MS2 run on MoSSe in P-3m1, no. 164, 2D sheet, 3 layers (remark: doubtful) finished: electron affinity = 4.66 eV
revPBE run on CrBr3 (chromium(III) bromide), 2D sheet finished: magnetic moment = 0.75 μB per atom